First-principles data

compound  system  theory  remark  result
freestanding (100)-oriented tetragonal Hf0.5Zr0.5O2 (P42/nmc) thin film with a thickness of 3 cation layers  indexed with a = 3.6 Å, b = 3.6 Å, c = 5.2 Å, alternating Hf/Zr layers, no adsorbates  r²SCAN on r²SCAN+rVV10 geometries  not checked against measurements; the film left that phase as it relaxed, and what it became depends on the search  slab energy in excess of the bulk crystal divided by the total area of both surfaces 1.484 J m-2; relative energy with the bulk monoclinic (P21/c) phase set to zero 1258.7 meV per cation; magnitude of the vacuum-level step across the film 0.10 eV
unsupported 2-cation-layer (010) slab cleaved from ferroelectric o-ZrO2 (Pca21)  clean slab with relaxed in-plane lattice vectors, areas from the initial (as-cut) cell, polar axis along [001]  one-shot HSE06 on r²SCAN+rVV10 orbitals and geometries  not checked against measurements; the film left that phase as it relaxed, and what it became depends on the search  slab energy in excess of the bulk crystal divided by the total area of both surfaces 0.604 J m-2; relative energy with the bulk monoclinic (P21/c) phase set to zero 568.1 meV per cation
a free-standing (011) film of 8 cation layers cut from polar orthorhombic (Pca21) HfO2  polar axis c, with 1 × (O replaced by 2 Cl) on each face per 37 Å² cell  r²SCAN on r²SCAN+rVV10 geometries  not checked against measurements; includes the effect of the field from its faces' net charge; it may have no barrier to the lower form; only metastable  excess energy normalised to surface area, averaged over both sides, taking the crystal and free HCl and H2O at 0 K as zero 0.880 J m-2; ΔE vs. bulk m-phase (P21/c) and free HCl and H2O at 0 K 316.7 meV per cation